intermetallic BaYPt2Zn2 [#164] was studied in r²SCAN, where its plasma energy ħω_p equals 4.41 eV, its root-mean-square Fermi velocity equals 5.13 ×10⁵ m/s, its ρλ equals 14.9 ×10⁻¹⁶ Ω m², its lowest plasma frequency ω_p equals 2.46 eV, its maximum Drude plasma frequency equals 5.11 eV and its ρλ product along the best axis equals 11.8 ×10⁻¹⁶ Ω m².